| compound | space group | method | net magnetic moment μ [Bohr magnetons per atom] |
|---|---|---|---|
| Zr2PSe2 | R-3m | r²SCAN+rVV10 | 0.00 |